- RbZr2N3 (P-3m1): HSE06 calculated minimum direct band gap 3.16 eV
- Ac2AlP3 (Pnma): HSE06 calculated minimum direct band gap 0.43 eV
- LiAl5O2N4 (P2/m): HSE06 calculated minimum direct band gap 5.33 eV
- SrYScO4 (Pnma): HSE06 calculated minimum direct band gap 5.27 eV, calculated E_gap with SO coupling 5.27 eV
- BaSi(PO4)N (P3_221): HSE06 calculated minimum direct band gap 5.17 eV
- Li2Si6O13 (P2_1/c): HSE06 calculated minimum direct band gap 7.26 eV
- CsIn2Te4 (C2/m): HSE06 calculated minimum direct band gap 1.61 eV
- CdBeSe2 (I-42d): HSE06 calculated minimum direct band gap 2.81 eV
- Na12Li3CuMg4Mo12O48 (R-3): HSE06 calculated minimum direct band gap 2.69 eV, calculated E_gap with SO coupling 2.66 eV
- Ba3Ti3O6(BO3)2 (P-62m): HSE06 calculated minimum direct band gap 4.17 eV, calculated E_gap with SO coupling 3.75 eV, crystallographic density D_x 5.03 g/cm^3, formation energy ΔE_cp relative to the most competing phases 21 meV atom⁻¹
- KBa4Sr3Bi3Te3 (P21/m): HSE06 calculated minimum direct band gap 1.13 eV, calculated E_gap with SO coupling 0.71 eV
- Cs7LaIr6O21 (P6_3/mmc): PBEsol calculated minimum direct band gap 0.05 eV